Computed values

According to r2SCAN+D3(BJ), the (100) surface of Zn5S2Se2Te (Imm2) (4.0 Å film) has an EA of 3.07 eV. At the r2SCAN+rVV10 level, an In$_2$AlSb$_2$As(11$\bar{2}$0) slab (P3m1, No. 156) (8.9 Å film) shows an EA of 3.94 eV.